Calculated properties

Task: estimate the PET-OMAD-S (machine-learned potential) result for B2 NiBe.
Answer: longitudinal wave velocity of the polycrystalline aggregate 6.711 km/s, transverse wave speed cT in a polycrystalline solid 3.643 km/s and Debye temperature ΘD from the average sound velocity 589.9 K

Task: estimate the PET-OMAD-S (machine-learned potential) result for half-Heusler NbRuSb in F-43m.
Answer: longitudinal wave velocity of the polycrystalline aggregate 5.220 km/s, transverse wave speed cT in a polycrystalline solid 2.586 km/s and Debye temperature ΘD from the average sound velocity 323.2 K

Q: What does GGA-PBEsol give for ordered Sr0.25Ca0.75 in Pm-3m?
A: The longitudinal wave velocity of the polycrystalline aggregate is 3.602 km/s, the transverse wave speed cT in a polycrystalline solid is 1.928 km/s and the Debye temperature ΘD from the average sound velocity is 182.7 K.

Q: What does GGA-PBEsol give for zinc-blende SiGe in F-43m (-1.5% biaxial strain in the (001) plane)?
A: The longitudinal wave velocity of the polycrystalline aggregate is 6.423 km/s, the transverse wave speed cT in a polycrystalline solid is 3.804 km/s and the Debye temperature ΘD from the average sound velocity is 455.9 K.